Calculated properties

Formula  Space group  Theory  Result
Rb2ZnNp2S6  C2/m  r2SCAN+rVV10  electron DOS mass mde 9.4 m_e; effective DOS Nc (T = 300 K) 7.2e+20 cm^-3; energy separation to the next conduction band of the same spin 0.03 eV; hole effective mass 26 m_e; hole density-of-states effective mass 13 m_e; effective valence band density of states (300 K) 1.2e+21 cm^-3
zinc pyroarsenate  C2/m, monoclinic  DFT (r2SCAN)  electron DOS mass mde 0.32 m_e; effective DOS Nc (T = 300 K) 4.4e+18 cm^-3; energy separation to the next conduction band 4.30 eV; hole effective mass 1.6 m_e; hole density-of-states effective mass 2.3 m_e; effective valence band density of states (300 K) 8.5e+19 cm^-3
AgSn2(PO4)3  R-3  DFT (r2SCAN)  electron DOS mass mde 0.48 m_e; effective DOS Nc (T = 300 K) 8.5e+18 cm^-3; energy separation to the next conduction band 1.06 eV; hole effective mass 27 m_e; hole density-of-states effective mass 18 m_e; effective valence band density of states (300 K) 2e+21 cm^-3
Rb2Pu3TiO12  R-3m, rhombohedral  DFT (r2SCAN)  electron DOS mass mde 21 m_e; effective DOS Nc (T = 300 K) 2.4e+21 cm^-3; energy separation to the next conduction band of the same spin 0.00 eV; hole effective mass 3.7 m_e; hole density-of-states effective mass 6.2 m_e; effective valence band density of states (300 K) 3.9e+20 cm^-3
Rb2ReBr2Cl4  I4/mmm, tetragonal  r2SCAN+rVV10  electron DOS mass mde 3.6 m_e; effective DOS Nc (T = 300 K) 1.7e+20 cm^-3; energy separation to the next conduction band of the same spin 0.04 eV; hole effective mass 2.4 m_e; hole density-of-states effective mass 3.4 m_e; effective valence band density of states (300 K) 1.6e+20 cm^-3
Hg4MnTe5  I-4, tetragonal  r2SCAN+rVV10  electron DOS mass mde 0.040 m_e; effective DOS Nc (T = 300 K) 2e+17 cm^-3; energy separation to the next conduction band of the same spin 1.18 eV; hole effective mass 0.75 m_e; hole density-of-states effective mass 1.8 m_e; effective valence band density of states (300 K) 6.2e+19 cm^-3
Fr2CeAgCl6  Fm-3m, cubic  r2SCAN+U  electron DOS mass mde 11 m_e; effective DOS Nc (T = 300 K) 9.2e+20 cm^-3; energy separation to the next conduction band of the same spin 0.00 eV; energy separation to the opposite-spin conduction band minimum 0.88 eV; hole density-of-states effective mass 24 m_e; effective valence band density of states (300 K) 2.9e+21 cm^-3
lanthanum pyrosilicate  C2/m, monoclinic  DFT (r2SCAN)  electron DOS mass mde 0.72 m_e; effective DOS Nc (T = 300 K) 1.5e+19 cm^-3; energy separation to the next conduction band 0.32 eV; hole effective mass 2.7 m_e; hole density-of-states effective mass 3.7 m_e; effective valence band density of states (300 K) 1.8e+20 cm^-3